DFT results

## bare AlN(10-10) surface, surface Al atom (bonded to 3 N, and to C of the adsorbate; 0.1 Å above the adsorbate-free surface's top heavy atom) beside intact adsorbed GaMe3, adsorbed at an areal density of 1.08/nm²
r²SCAN ΔSCF on r²SCAN+rVV10 geometries results
remark: its lab check passed, but had no case like this; partly dissociated, with a bond stretched by over 18%; at best metastable, as a reacted form is lower
Al 2p3/2 chemical shift referenced to the substrate's own Al 2p3/2 line: 0.03 eV
initial-state Al 2p3/2 chemical shift referenced to the substrate signal: -0.05 eV
relaxation contribution to the Al 2p3/2 chemical shift with respect to the substrate peak: 0.08 eV

## hydroxylated alpha-phase Al2O3 (0001) with 15.3 × 10¹⁴ bridging OH groups per cm², Al atom (bonded to H and 2 C, and to O of the surface) of intact adsorbed AlHMe2, adsorbed at an areal density of 0.73/nm²
r²SCAN ΔSCF on r²SCAN+rVV10 geometries results
remark: not checked against measurements
core-level Al 2p3/2 binding-energy shift (relative to Al bonded to H and 2 C in gaseous AlHMe2): -2.72 eV
initial-state part of the Al 2p3/2 shift (relative to Al bonded to H and 2 C in gaseous AlHMe2): -1.45 eV
final-state (screening) part of the Al 2p3/2 shift (relative to Al bonded to H and 2 C in gaseous AlHMe2): -1.27 eV